Calculations on AlMn₂Zn (#123) with r2SCAN meta-GGA yield a net magnetic moment of 1.5 μB per atom.
With r2SCAN meta-GGA, we obtain for Cr₂ScTe₄ (#12) a net magnetic moment of 1.0 μB per atom.
With DFT (PBEsol), we obtain for Ru2Co3Ni2 (R3m) a net magnetic moment of 0.7 μB per atom.
Calculations on a (100) film of AuTi (about 14 Å thick, with Ag for the outermost Au) with DFT (PBEsol) yield a net magnetic moment of 0.4 μB per atom.
With DFT (PBEsol), we obtain for the (100) surface of FeNi₂Rh (#139) (5.3 Å film) a net magnetic moment of 1.3 μB per atom.
With WC, we obtain for the (100) surface of BrCl₅Rb₂Ru (#107) (14.1 Å film) a net magnetic moment of 0.2 μB per atom.
With r2SCAN+rVV10, we obtain for the (111) surface of L12 Pd₃V (11.1 Å film) a net magnetic moment of 0.4 μB per atom.
Calculations on the (100) surface of Mn4RhCo3 (I4/mmm) (4.0 Å film) with r2SCAN meta-GGA yield a net magnetic moment of 2.9 μB per atom.